Computed values

MgTl2S4 (space group R-3m, rhombohedral) by r2SCAN+D3(BJ) (remark: doubtful) -> mh* (harmonic average over directions) 2.369 m_0